Computed values

| Crystal | Space group | Theory | Formation energy [eV per atom] | measured |
|---|---|---|---|---|
| CLaNa2O7P | P2_1/m, no. 11 | r²SCAN | -2.5 | - |
| V2Mn3Ga | Cmmm | r²SCAN | -0.3 | - |
| HfSbTi2 | P4_2/mmc, no. 131 | PBEsol | -0.3 | - |
| Ru2TaTi | Fm-3m, no. 225 | r²SCAN | -0.6 | - |
| As2La | P2_1/c, no. 14 | HSE06 | -1.2 | - |
| Ta3W2 | I4/mmm, no. 139 | r²SCAN | -0.1 | - |
| Sr2HfS4 | Pbam | r²SCAN+rVV10 | -2.2 | - |
| Zr3MoN4 | Pm-3m | r²SCAN | -1.5 | - |
| In2S3 | R-3c | r²SCAN | -0.7 | In2S3 (I41/amd): formation enthalpy = -85 kcal/mol (298 K) |
| Lu2O7Sn2 | Fd-3m, no. 227 | r²SCAN | -2.8 | - |
| AsCl4Cs | P2_1, no. 4 | r²SCAN | -1.3 | - |
| SeTi | Pnma, no. 62 | r²SCAN | -1.3 | SeTi (phase not stated): formation enthalpy = -222 kJ/mol (298.15 K, provisional value, uncertainty 42 kJ/mol, phase homogeneity range uncertain, calorimetry) |
| Ag2Au3 | P4/m | r²SCAN | -0.1 | - |
| CGaMn2 MAX phase | - | r²SCAN | -0.2 | - |
| ErN2Nb | P6_3/mmc, no. 194 | r²SCAN+rVV10 | -1.8 | - |
| FeH4KO14P4 | P-1, no. 2 | r²SCAN+U+rVV10 | -2.1 | - |